HSEsol run on rhombohedral Cu3Ni2Mg (R-3m), (0001) slab, film thickness 12.5 Å finished: work function = 4.1 eV
HSE06 run on orthorhombic AlTi2HfN (Cmcm), (110) slab, film thickness 6.0 Å finished: work function = 3.5 eV
HSE06 run on CaFeNiSi2 (I-4m2), (100) surface, 5.8 Å film finished: work function = 3.8 eV
r2SCAN+SOC run on tetragonal Zn2Rh2Mg (P4/mbm), (100) slab, film thickness 13.8 Å finished: work function = 4.3 eV
HSEsol run on Ti2Nb2CN3 (C2/m), (010) surface, 6.1 Å film finished: work function = 3.5 eV
HISS run on tetragonal Sn4NiPd (P4/mmm), (101) slab, film thickness 3.7 Å (remark: doubtful) finished: work function = 4.4 eV
r2SCAN run on tetragonal ZrScN2 (P4/mmm), (110) slab, film thickness 11.3 Å finished: work function = 2.0 eV
AM05 run on PtCo2, (110)-oriented film, t_film ≈ 7 Å, surface ∥ parent {100}_cubic finished: work function = 4.7 eV
HSE06 run on tetragonal AlGa2Ni3 (P4/mmm), (110) slab, film thickness 6.1 Å finished: work function = 4.8 eV
optB86b-vdW run on HfTiN2 (C2/m), (100) surface, 13.9 Å film finished: work function = 3.7 eV
HSE12s run on Al3Au2NiZrSc2, (010)-oriented film, film thickness ca. 12 Å, Miller–Bravais indices {10-10} in the hexagonal parent, Hg substitution at the outermost Au positions finished: work function = 3.8 eV
HISS run on VRh (P4/mmm), (110) surface, 9.5 Å film finished: work function = 4.5 eV
LDA run on tetragonal SnAu2 (I4/mmm), (101) slab, film thickness 13.6 Å finished: work function = 4.5 eV
HSE06 run on YAu2In, (11-20) film, about 9 Å thick (on the ordered crystal's own axes) (remark: doubtful: this k-mesh is coarse for a metal) finished: work function = 4.0 eV
HSE06 run on L12 TiAl3 (Pm-3m), (111) surface, 9.1 Å film (remark: doubtful) finished: work function = 4.4 eV
HSE06 run on monoclinic Al3Ir2Ca2 (C2/m), (100) slab, film thickness 9.4 Å finished: work function = 3.4 eV
HSEsol run on tetragonal ZnRh5W4 (P4/mmm), (101) slab, film thickness 10.9 Å finished: work function = 4.3 eV
HSE06 run on monoclinic Ni2Pt2CoMn (P2/m), (001) slab, film thickness 19.0 Å finished: work function = 4.6 eV
HSE06 run on trigonal MoTi2HfN4 (P-3m1), (11-20) slab, film thickness 5.9 Å (remark: doubtful: the cells may differ in a second way, such as a distortion that only some of them made, so their differences needn't come from the stated change) finished: work function = 3.0 eV
r2SCAN run on Y3Au2Zn3 (Cmcm), (010) surface, 10.3 Å film finished: work function = 3.1 eV
HSE06+D3(BJ) run on monoclinic PdTaTe2 (P2_1/c), isolated sheet, number of layers: 1 finished: work function = 4.5 eV
r2SCAN run on Nb4Au (C2/m), (001) surface, 21.7 Å film finished: work function = 3.6 eV
PBEsol run on hexagonal Zn2Ni6Ge (P-62m), (10-10) slab, film thickness 11.7 Å finished: work function = 4.9 eV
r2SCAN-L run on rhombohedral SbSe2 (R-3m), isolated sheet, number of layers: 1 finished: work function = 5.3 eV
mBEEF run on tetragonal AgPdZr (I4mm), (110) slab, film thickness 7.4 Å finished: work function = 4.3 eV
PBEsol run on Y2Pt6Al, (001) film, about 12 Å thick (on the ordered crystal's own axes), with Pd for the outermost Pt finished: work function = 4.4 eV
r2SCAN+SOC run on Pt3Sn4 (C2/m), (001) surface, 10.8 Å film finished: work function = 4.6 eV
optB88-vdW run on tetragonal Al4AuPd (P4/mmm), (101) slab, film thickness 3.4 Å (remark: doubtful) finished: work function = 4.4 eV
TASK run on orthorhombic CN (Pnnm), (010) slab, film thickness 15.8 Å (remark: doubtful) finished: work function = 3.9 eV
TM run on cubic InZnPt (F-43m), (110) slab, film thickness 10.9 Å finished: work function = 4.3 eV
LDA run on MnAl2Ge (Cmcm), (001) surface, 15.7 Å film (remark: doubtful) finished: work function = 3.9 eV
HISS run on rhombohedral In4PdPt2 (R-3m), (10-11) slab, film thickness 7.2 Å finished: work function = 4.3 eV